DFT results

With PET-OMat-S (machine-learned potential), we obtain for neutral v_{Ga} (site 1 of 3) in Ga3 Y2 Zn1 (P3m1) (24-atom supercell, elemental reference states) a defect formation enthalpy ΔHf of 1.34 eV.
With DFT (r2SCAN), we obtain for neutral Li_{i} in Si6 Sn1 (C2/m) (supercell size: 42 atoms, chemical potential limit: Sn-rich) a defect formation enthalpy ΔHf of 0.20 eV.
Calculations on a neutral Ta vacancy (site 2 of 2) in Ta3Nb5 (P4/mmm) (32-atom cell, Nb-rich) with hybrid DFT (HSE06) (remark: doubtful: it includes the strain energy of another functional's geometry) yield a defect formation enthalpy ΔHf of 3.23 eV.
Calculations on neutral W_{Mo} in Mo3 W1 Zr2 (R-3m) (24-atom supercell, elemental reference states) with DFT (r2SCAN) yield a defect formation enthalpy ΔHf of 0.01 eV.
With revTPSS, we obtain for neutral v_{As} in Al3 As1 Ga1 P3 (Pm) (32-atom supercell, elemental reference states) (remark: doubtful: it includes the strain energy of another functional's geometry) a defect formation enthalpy ΔHf of 3.53 eV.
Calculations on neutral v_{Ni} (site 1 of 5) in La1 Ni10 Sc1 (Pmmm) (24-atom supercell, elemental reference states) with PET-OMat-S (machine-learned potential) yield a defect formation enthalpy ΔHf of 1.59 eV.
Calculations on neutral v_{Al} (site 2 of 2) in Ag6 Al6 La1 (C2/m) (26-atom supercell, elemental reference states) with PET-OMat-S (machine-learned potential) yield a defect formation enthalpy ΔHf of 0.77 eV.
Calculations on neutral v_{As} (site 3 of 4) in As1 In2 P1 (Cm) (32-atom supercell, elemental reference states) with r²SCAN+SOC (remark: doubtful: it includes the strain energy of another functional's geometry) yield a defect formation enthalpy ΔHf of 2.97 eV.
Calculations on neutral v_{H} (site 2 of 2) in H2 Hf1 Se1 (R3m) (32-atom supercell, elemental reference states) with hybrid DFT (HSE06) (remark: doubtful: it includes the strain energy of another functional's geometry) yield a defect formation enthalpy ΔHf of 0.56 eV.
Calculations on neutral v_{Pd} in Bi1 Mg2 Pd1 (P4/mmm) (32-atom supercell, elemental reference states) with hybrid DFT (HSE06) (remark: doubtful: it includes the strain energy of another functional's geometry) yield a defect formation enthalpy ΔHf of 1.79 eV.
Calculations on neutral v_{Se} (site 3 of 5) in Hf4 Se5 Te5 Zr1 (P3m1) (45-atom supercell, elemental reference states) with rev-vdW-DF2 yield a defect formation enthalpy ΔHf of 3.27 eV.
Calculations on neutral Zr_{Hf} (site 1 of 3) in Hf3 S1 Se9 Zr2 (P3m1) (45-atom supercell, elemental reference states) with rVV10 yield a defect formation enthalpy ΔHf of -0.09 eV.